Computed values

With r2SCAN, we obtain for As1 C1 La4 (C2/c) a mean La Bader volume of 29.9 Å3, a mean C Bader volume of 19.0 Å3 and a mean As Bader volume of 36.9 Å3.
With r2SCAN, we obtain for Nb4FeCo intermetallic (I422) a mean Nb Bader volume of 16.3 Å3, a mean Fe Bader volume of 14.5 Å3 and a mean Co Bader volume of 14.8 Å3.
With r2SCAN, we obtain for Mg2InGa intermetallic (P4/mmm) a mean Mg Bader volume of 7.4 Å3, a mean In Bader volume of 36.0 Å3 and a mean Ga Bader volume of 31.6 Å3.
Calculations on CaSc5Al3 (P63/mcm) with r2SCAN yield a mean Ca Bader volume of 14.6 Å3, a mean Sc Bader volume of 14.6 Å3 and a mean Al Bader volume of 37.7 Å3.
With r2SCAN+U, we obtain for calcium yttrium manganese oxide (CaYMn2O6) (Pmn21) a mean Ca Bader volume of 11.0 Å3, a mean Y Bader volume of 12.0 Å3, a mean Mn Bader volume of 7.0 Å3 and a mean O Bader volume of 11.8 Å3.
Calculations on radium zinc niobium oxide (Ra3ZnNb2O9) (P-3m1) with r2SCAN yield a mean Ra Bader volume of 23.8 Å3, a mean Zn Bader volume of 9.3 Å3, a mean Nb Bader volume of 9.1 Å3 and a mean O Bader volume of 12.9 Å3.
Calculations on La4Mg intermetallic (I4/m) with r2SCAN yield a mean La Bader volume of 35.4 Å3 and a mean Mg Bader volume of 29.4 Å3.
With r2SCAN, we obtain for alpha-cristobalite beryllium fluoride (P41212) a mean Be Bader volume of 1.3 Å3 and a mean F Bader volume of 16.4 Å3.
Calculations on magnesium orthotitanate (C2) with r2SCAN yield a mean Mg Bader volume of 4.9 Å3, a mean Ti Bader volume of 6.8 Å3 and a mean O Bader volume of 14.6 Å3.
With r2SCAN+rVV10, we obtain for C24H22ClNO3 (P1) a mean C Bader volume of 9.7 Å3, a mean H Bader volume of 6.4 Å3, a mean O Bader volume of 17.1 Å3, a mean N Bader volume of 12.4 Å3 and a mean Cl Bader volume of 29.7 Å3.
Calculations on potassium bismuth scandium selenide (K3Bi2ScSe6) (C2/m) with r2SCAN+rVV10 yield a mean K Bader volume of 21.4 Å3, a mean Bi Bader volume of 23.6 Å3, a mean Sc Bader volume of 11.2 Å3 and a mean Se Bader volume of 36.7 Å3.
Calculations on nickel germanide (Ni5Ge3) (C2/c) with r2SCAN yield a mean Ni Bader volume of 11.0 Å3 and a mean Ge Bader volume of 13.9 Å3.
Calculations on Ba2ScPd4Sn3 intermetallic (P-4m2) with r2SCAN yield a mean Ba Bader volume of 26.4 Å3, a mean Sc Bader volume of 13.8 Å3, a mean Pd Bader volume of 25.4 Å3 and a mean Sn Bader volume of 25.1 Å3.
With r2SCAN+rVV10, we obtain for C9H13Cl2NO2 (P21) a mean C Bader volume of 7.6 Å3, a mean H Bader volume of 6.3 Å3, a mean O Bader volume of 17.7 Å3, a mean N Bader volume of 10.9 Å3 and a mean Cl Bader volume of 26.4 Å3.
With r2SCAN, we obtain for CuIn5S8 (P-42m) a mean Cu Bader volume of 14.2 Å3, a mean In Bader volume of 19.1 Å3 and a mean S Bader volume of 29.9 Å3.
Calculations on lanthanum iridium germanide (La2Ir3Ge5) (Ibam) with r2SCAN yield a mean La Bader volume of 20.4 Å3, a mean Ir Bader volume of 22.2 Å3 and a mean Ge Bader volume of 16.4 Å3.
With r2SCAN, we obtain for C1 N1 S2 Ti4 (P-3m1) a mean Ti Bader volume of 8.7 Å3, a mean C Bader volume of 13.4 Å3, a mean N Bader volume of 11.9 Å3 and a mean S Bader volume of 19.1 Å3.
Calculations on manganese gold indium antimonide (MnAu7In2Sb2) (I4/mmm) with r2SCAN yield a mean Mn Bader volume of 11.2 Å3, a mean Au Bader volume of 22.3 Å3, a mean In Bader volume of 24.5 Å3 and a mean Sb Bader volume of 25.5 Å3.
With r2SCAN, we obtain for N2 S1 Si1 Ti4 (P-6m2) a mean Ti Bader volume of 8.9 Å3, a mean Si Bader volume of 21.0 Å3, a mean N Bader volume of 11.6 Å3 and a mean S Bader volume of 18.2 Å3.
With r2SCAN, we obtain for Ti2Ir3Al2 intermetallic (R-3m) a mean Ti Bader volume of 9.9 Å3, a mean Ir Bader volume of 26.1 Å3 and a mean Al Bader volume of 5.3 Å3.
With r2SCAN, we obtain for BaCl2F8 (I-4) a mean Ba Bader volume of 23.5 Å3, a mean Cl Bader volume of 15.2 Å3 and a mean F Bader volume of 14.5 Å3.
With r2SCAN, we obtain for cesium niobium fluoride (Cs2NbF6) (P-3m1) a mean Cs Bader volume of 33.6 Å3, a mean Nb Bader volume of 10.8 Å3 and a mean F Bader volume of 15.9 Å3.
With r2SCAN+rVV10, we obtain for Ca2Zn3Bi4 intermetallic (Cmce) a mean Ca Bader volume of 15.7 Å3, a mean Zn Bader volume of 18.1 Å3 and a mean Bi Bader volume of 36.9 Å3.
With r2SCAN, we obtain for As2 Cs2 In2 O7 (Imm2) a mean Cs Bader volume of 39.4 Å3, a mean In Bader volume of 16.2 Å3, a mean As Bader volume of 23.1 Å3 and a mean O Bader volume of 18.4 Å3.
Calculations on potassium palladium oxide (K2PdO3) (P63/mcm) with r2SCAN yield a mean K Bader volume of 16.9 Å3, a mean Pd Bader volume of 12.3 Å3 and a mean O Bader volume of 13.8 Å3.
Calculations on Ca3Sn intermetallic (P63/mmc) with r2SCAN yield a mean Ca Bader volume of 18.3 Å3 and a mean Sn Bader volume of 59.8 Å3.
With r2SCAN, we obtain for CuAu intermetallic (Pmma) a mean Cu Bader volume of 10.9 Å3 and a mean Au Bader volume of 18.1 Å3.
Calculations on Br8 Cs1 H2 Sb1 (P-1) with r2SCAN+rVV10 yield a mean Cs Bader volume of 40.0 Å3, a mean Sb Bader volume of 15.0 Å3, a mean H Bader volume of 4.8 Å3 and a mean Br Bader volume of 38.0 Å3.
With r2SCAN, we obtain for zincite (zinc oxide) a mean Zn Bader volume of 10.5 Å3 and a mean O Bader volume of 13.1 Å3.
Calculations on Pt3Cu2Ga (Cmmm) with r2SCAN yield a mean Pt Bader volume of 17.4 Å3, a mean Cu Bader volume of 10.2 Å3 and a mean Ga Bader volume of 10.0 Å3.
With r2SCAN, we obtain for Zr2Cu2GeSiP2 (P-4m2) a mean Zr Bader volume of 13.5 Å3, a mean Cu Bader volume of 11.3 Å3, a mean Ge Bader volume of 18.8 Å3, a mean Si Bader volume of 17.6 Å3 and a mean P Bader volume of 18.8 Å3.
Calculations on CaHfO3 (P4mm) with r2SCAN yield a mean Ca Bader volume of 13.5 Å3, a mean Hf Bader volume of 9.9 Å3 and a mean O Bader volume of 15.3 Å3.